Calculated properties

Within DFT (PBE), the SnGe2STe2(010) surface in Cm, no. 8 (8.4 Å film) is found to have a ⟨d_NN⟩ of 2.662 Å, a distance between the top and bottom atomic planes of the slab of 6.590 Å and a shortest interatomic distance of 2.374 Å.
the TiTa2NbO8(010) surface in Imm2, no. 44 (10.3 Å film) was studied in DFT (PBEsol), where its ⟨d_NN⟩ equals 1.935 Å, its distance between the top and bottom atomic planes of the slab equals 9.473 Å and its shortest interatomic distance equals 1.818 Å.